Simulation summary

With PBEsol+DMFT, we obtain for Tl3NbS4 [I-43m] a long-time d-shell moment in the paramagnet (maximum over sites) of 0.032 Bohr magnetons and a largest unscreened (instantaneous) d-shell local moment of 1.653 Bohr magnetons.

With PBEsol+DMFT, we obtain for beta′-TiCu4 a long-time d-shell moment in the paramagnet (maximum over sites) of 0.230 Bohr magnetons, a largest unscreened (instantaneous) d-shell local moment of 1.687 Bohr magnetons and a quasiparticle mass enhancement of 1.189.

Calculations on HfTiLi2 [P4mm] with PBEsol+DMFT yield a long-time d-shell moment in the paramagnet (maximum over sites) of 0.126 Bohr magnetons, a largest unscreened (instantaneous) d-shell local moment of 1.668 Bohr magnetons and a quasiparticle mass enhancement of 1.076.

With PBEsol+DMFT, we obtain for TiRh5 [Cmmm] a long-time d-shell moment in the paramagnet (maximum over sites) of 0.118 Bohr magnetons, a largest unscreened (instantaneous) d-shell local moment of 1.545 Bohr magnetons and a quasiparticle mass enhancement of 1.190.

With PBEsol+DMFT, we obtain for MnW3B8 [Fmmm] (remark: not the ground state) a long-time d-shell moment in the paramagnet (maximum over sites) of 3.122 Bohr magnetons and a largest unscreened (instantaneous) d-shell local moment of 3.385 Bohr magnetons.

Calculations on Pd4SO3 [I-42m] with PBEsol+DMFT yield a long-time d-shell moment in the paramagnet (maximum over sites) of 0.029 Bohr magnetons, a largest unscreened (instantaneous) d-shell local moment of 0.897 Bohr magnetons and a quasiparticle mass enhancement of 1.127.

With PBEsol+DMFT, we obtain for Ta2TiW3 [Cmmm] a long-time d-shell moment in the paramagnet (maximum over sites) of 0.216 Bohr magnetons, a largest unscreened (instantaneous) d-shell local moment of 1.630 Bohr magnetons and a quasiparticle mass enhancement of 1.067.

With PBEsol+DMFT, we obtain for PdNi2In [P4/mmm] a long-time d-shell moment in the paramagnet (maximum over sites) of 0.310 Bohr magnetons, a largest unscreened (instantaneous) d-shell local moment of 1.007 Bohr magnetons and a quasiparticle mass enhancement of 2.208.

Calculations on CoPtF6 [R-3] (under biaxial strain of +1.6% in the (10-10) plane, other dimensions fixed) with PBEsol+DMFT yield a long-time d-shell moment in the paramagnet (maximum over sites) of 2.931 Bohr magnetons and a largest unscreened (instantaneous) d-shell local moment of 2.946 Bohr magnetons.

With PBEsol+DMFT, we obtain for HfMo [Cmme] a long-time d-shell moment in the paramagnet (maximum over sites) of 0.082 Bohr magnetons, a largest unscreened (instantaneous) d-shell local moment of 1.764 Bohr magnetons and a quasiparticle mass enhancement of 1.046.

With PBEsol+DMFT, we obtain for ZnMoS4 [P2/c] a long-time d-shell moment in the paramagnet (maximum over sites) of 0.020 Bohr magnetons, a largest unscreened (instantaneous) d-shell local moment of 1.748 Bohr magnetons and a quasiparticle mass enhancement of 1.065.

Calculations on La2CoSi [R3m] with PBEsol+DMFT yield a long-time d-shell moment in the paramagnet (maximum over sites) of 0.137 Bohr magnetons, a largest unscreened (instantaneous) d-shell local moment of 1.437 Bohr magnetons and a quasiparticle mass enhancement of 1.097.

Calculations on inverse Heusler Mn2RuSn [F-43m] ((111)-plane biaxial strain: -1%) with PBEsol+DMFT yield a long-time d-shell moment in the paramagnet (maximum over sites) of 3.624 Bohr magnetons and a largest unscreened (instantaneous) d-shell local moment of 3.773 Bohr magnetons.

Calculations on TiNbW2N4 [Amm2] with PBEsol+DMFT yield a long-time d-shell moment in the paramagnet (maximum over sites) of 0.064 Bohr magnetons, a largest unscreened (instantaneous) d-shell local moment of 1.575 Bohr magnetons and a quasiparticle mass enhancement of 1.043.

With PBEsol+DMFT, we obtain for Ca2Ni3P4 [P-4m2] a long-time d-shell moment in the paramagnet (maximum over sites) of 0.068 Bohr magnetons, a largest unscreened (instantaneous) d-shell local moment of 0.983 Bohr magnetons and a quasiparticle mass enhancement of 1.199.

With PBEsol+DMFT, we obtain for W3MoRh2 [Fmm2] a long-time d-shell moment in the paramagnet (maximum over sites) of 0.120 Bohr magnetons, a largest unscreened (instantaneous) d-shell local moment of 1.773 Bohr magnetons and a quasiparticle mass enhancement of 1.044.

Calculations on Ta2NbW3 [Cmmm] with PBEsol+DMFT yield a long-time d-shell moment in the paramagnet (maximum over sites) of 0.061 Bohr magnetons, a largest unscreened (instantaneous) d-shell local moment of 1.711 Bohr magnetons and a quasiparticle mass enhancement of 1.016.

With PBEsol+DMFT, we obtain for Pt3Rh [Pm-3m] a long-time d-shell moment in the paramagnet (maximum over sites) of 0.256 Bohr magnetons, a largest unscreened (instantaneous) d-shell local moment of 1.297 Bohr magnetons and a quasiparticle mass enhancement of 1.100.

With PBEsol+DMFT, we obtain for TaNb2 [Fd-3m] a long-time d-shell moment in the paramagnet (maximum over sites) of 0.107 Bohr magnetons, a largest unscreened (instantaneous) d-shell local moment of 1.727 Bohr magnetons and a quasiparticle mass enhancement of 1.051.

Calculations on HfNbInC [P-3m1] with PBEsol+DMFT yield a long-time d-shell moment in the paramagnet (maximum over sites) of 0.069 Bohr magnetons, a largest unscreened (instantaneous) d-shell local moment of 1.703 Bohr magnetons and a quasiparticle mass enhancement of 1.051.

Calculations on RuAl7 [P4/mmm] with PBEsol+DMFT yield a long-time d-shell moment in the paramagnet (maximum over sites) of 0.082 Bohr magnetons, a largest unscreened (instantaneous) d-shell local moment of 1.396 Bohr magnetons and a quasiparticle mass enhancement of 1.040.

Calculations on Ca2Rh3Zn [R-3m] with PBEsol+DMFT yield a long-time d-shell moment in the paramagnet (maximum over sites) of 0.111 Bohr magnetons, a largest unscreened (instantaneous) d-shell local moment of 1.086 Bohr magnetons and a quasiparticle mass enhancement of 1.208.

With PBEsol+DMFT, we obtain for Ta5Cr [P4/mmm] a long-time d-shell moment in the paramagnet (maximum over sites) of 0.486 Bohr magnetons, a largest unscreened (instantaneous) d-shell local moment of 1.967 Bohr magnetons and a quasiparticle mass enhancement of 1.132.

Calculations on Ti2Mn3Fe [R-3m] (on the lattice of Sc2Mn3Fe) with PBEsol+DMFT yield a long-time d-shell moment in the paramagnet (maximum over sites) of 0.791 Bohr magnetons, a largest unscreened (instantaneous) d-shell local moment of 2.204 Bohr magnetons and a quasiparticle mass enhancement of 1.819.